Ce2Sc3Si4 (space group Pnma) by r²SCAN => electrons per atom (filled shells, Si 3p) 3.1, band centre from the Fermi level (filled shells, Si 3p) -2.40 eV
orthorhombic Pd2Mg3As2 (space group Pbcm) by r²SCAN => electrons per atom (filled shells, Pd 4d) 9.5, band centre from the Fermi level (filled shells, Pd 4d) -3.50 eV, electrons per atom (filled shells, As 4s) 1.7, band centre from the Fermi level (filled shells, As 4s) -11.71 eV, electrons per atom (filled shells, As 4p) 4.5, band centre from the Fermi level (filled shells, As 4p) -3.80 eV
orthorhombic BaZnTeO3Cl2 (space group Pnma) by r²SCAN => electrons per atom (filled shells, Ba 5p) 6.0, band centre from the valence band top (filled shells, Ba 5p) -10.37 eV, electrons per atom (filled shells, Zn 3d) 9.9, band centre from the valence band top (filled shells, Zn 3d) -4.40 eV, electrons per atom (filled shells, Te 5s) 1.3, band centre from the valence band top (filled shells, Te 5s) -7.84 eV
monoclinic AlGa2Fe6 (space group C2/m) by r²SCAN => electrons per atom (filled shells, Al 3p) 2.5, band centre from the Fermi level (filled shells, Al 3p) -3.98 eV
ZnIrTaO6 (space group P42nm) by r²SCAN => electrons per atom (filled shells, Zn 3d) 9.9, band centre from the valence band top (filled shells, Zn 3d) -5.06 eV, electrons per atom (filled shells, Ir 5d) 6.3, band centre from the valence band top (filled shells, Ir 5d) -4.25 eV, electrons per atom (filled shells, Ta 5d) 2.3, band centre from the valence band top (filled shells, Ta 5d) -4.96 eV
cubic Zn2Sc6CO (space group Fm-3m) by r²SCAN => electrons per atom (filled shells, O 2p) 5.0, band centre from the Fermi level (filled shells, O 2p) -6.54 eV
cubic LuKRb2I6 (space group Fm-3m) by r²SCAN+rVV10 => electrons per atom (filled shells, Rb 4p) 6.0, band centre from the valence band top (filled shells, Rb 4p) -10.59 eV, electrons per atom (filled shells, K 3p) 6.0, band centre from the valence band top (filled shells, K 3p) -12.69 eV, electrons per atom (filled shells, Lu 5d) 1.9, electrons per atom (filled shells, Lu 4f) 14
hexagonal Al3Pt2La (space group P6/mmm) by r²SCAN => electrons per atom (filled shells, La 5d) 2.2, band centre from the Fermi level (filled shells, La 5d) -2.49 eV, electrons per atom (filled shells, La 4f) 0.2, band centre from the Fermi level (filled shells, La 4f) -2.11 eV, electrons per atom (filled shells, Pt 5d) 9.0, band centre from the Fermi level (filled shells, Pt 5d) -3.71 eV
orthorhombic CuFrO2 (space group Cmcm) by r²SCAN => electrons per atom (filled shells, Cu 3d) 9.0, band centre from the valence band top (filled shells, Cu 3d) -3.14 eV, electrons per atom (filled shells, O 2p) 5.1, band centre from the valence band top (filled shells, O 2p) -2.53 eV
HPC-Bi2O3 by r²SCAN => electrons per atom (filled shells, Bi 6s) 1.7, band centre from the valence band top (filled shells, Bi 6s) -8.46 eV, electrons per atom (filled shells, Bi 6p) 1.4, band centre from the valence band top (filled shells, Bi 6p) -3.69 eV, electrons per atom (filled shells, O 2p) 5.0, band centre from the valence band top (filled shells, O 2p) -2.51 eV
tetragonal Ni2CoMo (space group I-4m2) by r²SCAN => electrons per atom (filled shells, Mo 4d) 5.4, band centre from the Fermi level (filled shells, Mo 4d) -3.31 eV, electrons per atom (filled shells, Co 3d) 7.8, band centre from the Fermi level (filled shells, Co 3d) -2.42 eV, electrons per atom (filled shells, Ni 3d) 8.8, band centre from the Fermi level (filled shells, Ni 3d) -2.29 eV
trigonal In3Ni2 (space group P-3m1) by r²SCAN => electrons per atom (filled shells, Ni 3d) 8.9, band centre from the Fermi level (filled shells, Ni 3d) -1.79 eV, electrons per atom (filled shells, In 5s) 1.1, band centre from the Fermi level (filled shells, In 5s) -6.19 eV, electrons per atom (filled shells, In 5p) 2.2, band centre from the Fermi level (filled shells, In 5p) -3.67 eV
Mn3FeRh2As3 (space group Amm2) by r²SCAN => electrons per atom (filled shells, As 4s) 1.6, band centre from the Fermi level (filled shells, As 4s) -12.58 eV, electrons per atom (filled shells, As 4p) 3.9, band centre from the Fermi level (filled shells, As 4p) -4.87 eV
cubic GaRhRuV (space group F-43m) by r²SCAN => electrons per atom (filled shells, V 3d) 3.7, band centre from the Fermi level (filled shells, V 3d) -2.57 eV, electrons per atom (filled shells, Ru 4d) 7.4, band centre from the Fermi level (filled shells, Ru 4d) -3.07 eV, electrons per atom (filled shells, Rh 4d) 8.3, band centre from the Fermi level (filled shells, Rh 4d) -3.65 eV
rhombohedral Rh9LaBa2 (space group R-3m) by r²SCAN => electrons per atom (filled shells, Ba 5p) 5.9, band centre from the Fermi level (filled shells, Ba 5p) -12.76 eV, electrons per atom (filled shells, La 5d) 2.0, band centre from the Fermi level (filled shells, La 5d) -2.55 eV, electrons per atom (filled shells, La 4f) 0.2, band centre from the Fermi level (filled shells, La 4f) -1.66 eV
cubic Cu3Ho3Sb4 (space group I-43d) by r²SCAN => electrons per atom (filled shells, Sb 5p) 3.8, band centre from the valence band top (filled shells, Sb 5p) -2.94 eV
tetragonal SnIrRhZr (space group I-4m2) by r²SCAN => electrons per atom (filled shells, Sn 5s) 1.3, band centre from the Fermi level (filled shells, Sn 5s) -9.13 eV, electrons per atom (filled shells, Sn 5p) 2.8, band centre from the Fermi level (filled shells, Sn 5p) -4.51 eV
tetragonal AlGa2Zr (space group I-4m2) by r²SCAN => electrons per atom (filled shells, Zr 4d) 3.4, band centre from the Fermi level (filled shells, Zr 4d) -1.97 eV, electrons per atom (filled shells, Ga 4s) 1.1, band centre from the Fermi level (filled shells, Ga 4s) -6.08 eV, electrons per atom (filled shells, Ga 4p) 2.0, band centre from the Fermi level (filled shells, Ga 4p) -3.18 eV
chalcopyrite GaInP2 by r²SCAN => electrons per atom (filled shells, In 5s) 1.0, band centre from the valence band top (filled shells, In 5s) -5.95 eV, electrons per atom (filled shells, In 5p) 1.7, electrons per atom (filled shells, Ga 4s) 1.0, band centre from the valence band top (filled shells, Ga 4s) -7.20 eV, electrons per atom (filled shells, Ga 4p) 1.9
orthorhombic CrSc3C4 (space group Immm) by r²SCAN => electrons per atom (filled shells, Sc 3d) 1.8, band centre from the Fermi level (filled shells, Sc 3d) -3.00 eV, electrons per atom (filled shells, Cr 3d) 4.9, band centre from the Fermi level (filled shells, Cr 3d) -2.50 eV, electrons per atom (filled shells, C 2p) 3.4, band centre from the Fermi level (filled shells, C 2p) -4.35 eV
triclinic C26H22Br2N2O4 (space group P-1) by r²SCAN+rVV10 => electrons per atom (filled shells, C 2p) 2.8, band centre from the valence band top (filled shells, C 2p) -4.60 eV, electrons per atom (filled shells, H 1s) 0.7, band centre from the valence band top (filled shells, H 1s) -5.59 eV, electrons per atom (filled shells, O 2p) 4.7, band centre from the valence band top (filled shells, O 2p) -3.36 eV
triclinic In2Ag13 (space group P-1) by r²SCAN => electrons per atom (filled shells, Ag 4d) 9.9, band centre from the Fermi level (filled shells, Ag 4d) -4.90 eV, electrons per atom (filled shells, In 5s) 1.4, band centre from the Fermi level (filled shells, In 5s) -5.99 eV, electrons per atom (filled shells, In 5p) 2.7, band centre from the Fermi level (filled shells, In 5p) -3.32 eV
rhombohedral Nb6MnK2Cl18 (space group R-3) by r²SCAN+U => electrons per atom (filled shells, Cl 3p) 5.4, band centre from the valence band top (filled shells, Cl 3p) -4.30 eV
monoclinic Pu2BiK3Se6 (space group C2/m) by r²SCAN+rVV10 => electrons per atom (filled shells, K 3p) 6.0, band centre from the valence band top (filled shells, K 3p) -14.00 eV, electrons per atom (filled shells, Bi 6s) 2.0, band centre from the valence band top (filled shells, Bi 6s) -10.46 eV, electrons per atom (filled shells, Bi 6p) 2.2, electrons per atom (filled shells, Pu 6d) 2.0